{"compound": "NaTlSe2", "space_group": "R-3m", "method": "r²SCAN", "average volume per atom [Å³/atom]": 25.4}
{"compound": "Li2BaCdSb2", "space_group": "P3m1", "method": "r²SCAN", "mass density [g/cm³]": 5.16, "atomization energy per atom [eV/atom]": 2.74}
{"compound": "BiSI", "space_group": "Pnma", "method": "r2SCAN, of the electrons alone, at long wavelengths", "linear birefringence": 0.493, "refractive index n": 2.725}
{"compound": "Hf1 Li2 Na2 Te4", "space_group": "C2/m, monoclinic", "method": "r2SCAN, of the electrons alone", "refractive index n": 2.706, "linear birefringence": 0.660}
{"compound": "K2 O4 Sc1 Y1", "space_group": "P2/m, monoclinic", "method": "r2SCAN, of the electrons alone, at long wavelengths", "refractive index n": 1.866, "linear birefringence": 0.154}
{"compound": "Be1 Cs2 Ge1 Se4", "space_group": "Fddd, orthorhombic", "method": "HSE", "calculated energy gap [eV]": 2.90}
{"compound": "H1 Hf2 Nb1 S6", "space_group": "P6_3/mmc, hexagonal", "method": "r2SCAN+D4", "average electron effective mass [m_0]": 0.59}
{"compound": "Al2 H2 Sr1", "space_group": "P-3m1, trigonal", "method": "r²SCAN", "ΔE_f [eV/atom]": -0.38}
{"compound": "Cd1 Cu2 La2", "space_group": "P4/mbm, tetragonal", "method": "r²SCAN", "mass density [g/cm³]": 7.11, "E_hull (compound itself excluded from the hull) [meV per atom]": 13, "atomization energy per atom [eV/atom]": 3.60, "total density of states (TDOS) at E_F [per eV per atom]": 0.87}
{"compound": "Ba2 Lu1 O6 Sb1", "space_group": "Fm-3m, cubic", "method": "DD-RSH-CAM with spin-orbit coupling", "calculated energy gap [eV]": 6.92}
{"compound": "Ba2PdO2Cl2", "space_group": "I4/mmm", "method": "r²SCAN", "mass density [g/cm³]": 5.53, "E_hull (compound itself excluded from the hull) [meV per atom]": 37, "atomization energy per atom [eV/atom]": 4.62, "total density of states (TDOS) at E_F [per eV per atom]": 0.38}
{"compound": "H1 Hf1 Nb1 S4", "space_group": "P3m1, trigonal", "method": "HSE", "calculated energy gap [eV]": 1.35}
{"compound": "CaGa2SiO6", "space_group": "P21", "method": "r²SCAN", "mass density [g/cm³]": 3.62, "E_hull (compound itself excluded from the hull) [meV per atom]": 105, "atomization energy per atom [eV/atom]": 5.54}
{"compound": "SrNiSb", "space_group": "Pnma", "method": "r²SCAN", "ΔE_f [eV/atom]": -0.65}
{"compound": "Ba1 Ge12 Pt4", "space_group": "Im-3, cubic", "method": "r²SCAN", "mass density [g/cm³]": 8.97, "E_hull (compound itself excluded from the hull) [meV per atom]": 11, "atomization energy per atom [eV/atom]": 4.56, "total density of states (TDOS) at E_F [per eV per atom]": 0.51}
{"compound": "C4 Ca1 Hg1", "space_group": "P6/mmm, hexagonal", "method": "r2SCAN, for the best-conducting or the mean polarisation", "lowest plasmon energy ħω_p (highest-conductivity or averaged polarization) [eV]": 6.80}